## HfZr3O8 (I-42m)
DFT-PBEsol results
lattice constant a: 5.061 Å
c-axis length: 10.33 Å